Calculated properties

When the point defect C_Zn in MgZn3Se4 (P-43m, cubic) (alloy with an ordered atomic arrangement) is calculated with DFT (r2SCAN), the Bader charge of the C atom (defect charge +2) is -0.39 e, the Bader charge of the C atom (defect charge +1) is -0.41 e, the Bader charge of the C atom (defect charge 0) is -0.13 e, the Bader charge of the C atom (defect charge -1) is -0.70 e, the Bader charge of the C atom (defect charge -2) is -1.02 e and the Bader charge of the C atom (defect charge -3) is -1.42 e.